Compound; Space group; Functional; Result
Ba2LuBiO6; R-3, no. 148; r²SCANh; formation energy -2.67 eV/atom
Sr3LaMnCrO8; Amm2; r²SCAN+U; magnetic moment 0.00 μB/atom